Relaxed structures from a DFT study of the reaction Si3H8* → SiH3SiHSiH3* + H* on Ru/Si-terminated CsCl-type RuSi(110) precovered with 6.2 CO per nm²

They can include metastable forms and reference structures, such as a clean host or a free molecule. Learned potentials proposed many of the starting structures, and made any amorphous part.

A slab (C6O6Ru32Si32), relaxed in rev-vdW-DF2 with the first 32 atoms held:
76
Lattice="10.1525 0 0 -3.3842 9.5719 0 0 0 25" pbc="T T F"
Ru 0.846 1.196 6
Si 3.384 1.196 6
Ru 5.922 1.196 6
Si 8.46 1.196 6
Si 0 3.59 6
Ru 2.538 3.59 6
Si 5.076 3.59 6
Ru 7.614 3.59 6
Ru -0.846 5.982 6
Si 1.692 5.982 6
Ru 4.23 5.982 6
Si 6.768 5.982 6
Si -1.692 8.375 6
Ru 0.846 8.375 6
Si 3.384 8.375 6
Ru 5.922 8.375 6
Si 0 0 8.072
Ru 2.538 0 8.072
Si 5.076 0 8.072
Ru 7.614 0 8.072
Ru -0.846 2.393 8.072
Si 1.692 2.393 8.072
Ru 4.23 2.393 8.072
Si 6.768 2.393 8.072
Si -1.692 4.786 8.072
Ru 0.846 4.786 8.072
Si 3.384 4.786 8.072
Ru 5.922 4.786 8.072
Ru -2.538 7.179 8.072
Si 0 7.179 8.072
Ru 2.538 7.179 8.072
Si 5.076 7.179 8.072
Ru 2.61 3.536 10.134
Ru 4.277 5.947 10.118
Ru -0.894 6.016 10.118
Si 1.692 5.983 10.133
Ru 0.773 8.428 10.134
Ru 0.819 1.218 10.167
Si 3.383 1.196 10.157
Ru 5.948 1.173 10.167
Si 8.46 1.196 10.162
Si 0.021 3.624 10.159
Si 5.083 3.585 10.166
Ru 7.619 3.585 10.175
Si 6.768 5.981 10.159
Si 3.364 8.341 10.159
Si -1.701 8.378 10.166
Ru 5.917 8.379 10.175
Ru 0.902 4.799 12.074
Ru 2.483 7.168 12.074
Si 10.139 0.035 12.196
Si 1.691 2.44 12.199
Si 6.781 2.357 12.195
Si -1.615 4.827 12.198
Si 5 7.137 12.197
Si 1.693 9.524 12.199
Ru 2.47 0.04 12.316
Ru 4.294 2.345 12.316
Ru 9.274 2.448 12.348
Si 3.367 4.831 12.318
Ru 5.883 4.81 12.303
Ru -2.505 7.147 12.303
Si 0.016 7.134 12.316
Ru 4.264 9.519 12.348
C 4.182 2.441 14.215
C -0.715 2.493 14.236
C 6.192 4.619 14.176
C 7.337 7.335 14.177
C -0.806 9.514 14.215
C 4.101 9.474 14.236
O 6.404 4.491 15.303
O 7.122 7.459 15.303
O -0.613 2.528 15.385
O 4.109 2.509 15.364
O -0.737 9.442 15.364
O 4 9.44 15.385
